Calculated properties

Crystal, Space group, System, Method, Remark, Magnetization M [μB/atom], measured
VCuBr₂F, P2/m, pressurized to 10 GPa, DFT (r2SCAN), -, 0.60, -
ScBiFe2O6, R3, -, RPBE, -, 0.60, -
ZnMn₅Ir₂, Amm2, lattice parameters set to MgMn₅Ir₂ values, LAK, -, 2.49, -
InSbNi₂O₆, R3, "biaxially strained by +2% in the (0001) plane, cell otherwise fixed", DFT (r2SCAN), -, 0.00, -
VZr2CN2, Immm, -, DFT-PBEsol, -, 0.00, -
YNi₃B₄O₁₂, R32, -, DFT (r2SCAN), -, 0.15, -
LuMnSi, Pnma, -, DFT-PBE, -, 0.00, -
TiReS2Te2, P-6m2, -, PBE+D3(BJ), -, 0.10, -
RbMnSb, P4/nmm, -, hybrid DFT (HSE06), -, 0.00, -
SbFeO₃, R3c, -, hybrid DFT (HSE06), not the ground state, 1.00, -
hcp thulium, P6₃/mmc, (0001)-plane biaxial strain: -1.5%, DFT-PBE, -, 1.15, unstrained Tm (P63/mmc): saturation moment per atom = 7.14 μB (extrapolated to 0 K)
CrV3O6F2, Amm2, -, DFT (r2SCAN), -, 0.58, -